At the PBE+D3(BJ) level, InGa3TeSe3 (P3m1) (+2% biaxial strain in the (0001) plane) shows an εzz (z normal to the (0001) plane) of -1.662 %.
According to LDA, W2Nb2S7Se (P3m1) (uniaxial [1-100] strain of -1.5%) (remark: doubtful) has a N(E) within ~0.4 eV of EF of 0.359 states/eV per atom.
At the SevenNet-l3i5 (machine-learned potential) level, Zn3SSe2 (P3m1) shows a formation enthalpy of -0.53 eV per atom.
According to LDA, HgNaAs3O6 (R3) (remark: doubtful) has a hole conductivity effective mass (directional harmonic mean) of 1.018 m_e.
According to PBEsol, AgIn2Au3 (C2/m) has a formation enthalpy of -0.08 eV per atom.
According to r2SCAN, RuPtGeSi (P2_1) (at the lattice parameters of PtNiGeSi) has a N(E) within ~0.2 eV of EF of 0.286 states/eV per atom.
According to PET-MAD-S 1.6 (machine-learned potential), In4CN3 (Pm-3m) has a compression modulus of 174 GPa.
According to RPBE, ordered Hf0.5Ti0.5Si2 (F222) has a mean atomic volume of 15.5 Å³ per atom.